Simulation summary

At the r²SCAN with semicore states level, an O atom (bonded to 3 In and 1 Zn at 1.98 to 2.25 Å) in InGaZnO$_{4}$ (amorphous, low density, 5.53 g/cm³) (sample 5, generated by quenching, no defect introduced) (remark: such values missed their lab check; a learned potential made the glass) shows a quadrupole coupling C_Q of ¹⁷O of 1.54 MHz.